diamond cubic Si (space group Fd-3m), B on Si's site next to Ga on Si's site, charge -1, spin 1/2, about C3v symmetry, nucleus: Ga with 1 B at 2.32 Å and 3 Si at 2.42 to 2.43 Å, part of the defect, 2.32 Å from the atom with the most spin by HSE (remark: probably depends on the cell's size) -> ∫(ρ↑ − ρ↓) dV over the atom's Voronoi cell 0.113 electrons, s-orbital spin population in the atom's PAW sphere 0.002 electrons, p-orbital spin population in the atom's PAW sphere 0.116 electrons, d-orbital spin population in the atom's PAW sphere 0.010 electrons
4H-SiC (space group No. 186), point defect Ti_i, 4H polytype, charge +2, spin 1, about C3v symmetry, nucleus: Si with 4 C at 1.88 Å, 3.95 Å from the atom with the most spin, mean of 3 alike by DD-PBE0 on HSE06 geometries -> ∫(ρ↑ − ρ↓) dV over the atom's Voronoi cell 0.010 electrons
HfO2 (space group Pca21), vacancy of O next to a vacancy of O, charge +1, spin 1/2, on the O site with 3 Hf at a mean 2.10 Å and the O site with 4 Hf at a mean 2.18 Å, about C1 symmetry, nucleus: Hf with 6 O at 2.10 to 2.21 Å, with the most spin by PBEsol on HSE06 geometries (remark: the electron may be partly the host's own) -> ∫(ρ↑ − ρ↓) dV over the atom's Voronoi cell 0.192 electrons
hexagonal La2O3 (space group P-3m1), N on O's site next to a vacancy of La, charge +1, spin 1/2, on the O site with 4 La at a mean 2.39 Å, about C1 symmetry, nucleus: La with 7 O at 2.30 to 2.78 Å, 3.73 Å from the atom with the most spin by r2SCAN on HSE06 geometries -> ∫(ρ↑ − ρ↓) dV over the atom's Voronoi cell 0.007 electrons
monoclinic ZrO2, point defect C_i, charge +3, spin 1/2, about C1 symmetry, nucleus: Zr with 7 O at 2.03 to 2.25 Å and 1 C at 2.65 Å, 2.65 Å from the atom with the most spin by DD-PBE0 on HSE06 geometries (remark: this charge is never the stable one) -> ∫(ρ↑ − ρ↓) dV over the atom's Voronoi cell 0.008 electrons
alpha-quartz SiO2 (space group No. 154), point defect Ir_Si, charge -3, spin 1, about C1 symmetry, nucleus: Si with 4 O at 1.56 to 1.65 Å, 3.36 Å from the atom with the most spin by PBEsol on HSE06 geometries (remark: the ground state is unsure) -> ∫(ρ↑ − ρ↓) dV over the atom's Voronoi cell 0.015 electrons
beta-Si3N4 (space group P63/m), P on N's site, charge +1, spin 1/2, on the N site with 3 Si at a mean 1.73 Å, about C3h symmetry, nucleus: Si with 4 N at 1.72 to 1.74 Å, 3.97 Å from the atom with the most spin, mean of 6 alike by r2SCAN on HSE06 geometries (remark: this charge is never the stable one) -> ∫(ρ↑ − ρ↓) dV over the atom's Voronoi cell 0.000 electrons